{"formula": "TiNiP", "sg": "Pnma", "case": "Pt_Ni, 1 in every 8 substituted", "xc": "AM05", "remark": "doubtful: it includes the strain energy of another functional's geometry", "substitution energy [eV]": 0.58}
{"formula": "HfPt2Si2", "sg": "I4/mmm", "xc": "PBEsol", "remark": "without LO-TO splitting", "highest zone-center phonon frequency [cm-1]": 567}
{"formula": "Y8FeGa2", "sg": "C2/m", "case": "(110) surface, 9.5 Å film", "xc": "HSE06", "density of states within about 0.2 eV of the Fermi level [states/eV per atom]": 0.850}
{"formula": "In2Al3PSb4", "sg": "Imm2", "case": "neutral Al vacancy (site 2 of 3), 50-atom cell", "xc": "r2SCAN", "mean outward shift of the defect site's first shell of neighbours [Å]": 0.013, "largest shift of a host atom [Å]": 0.272}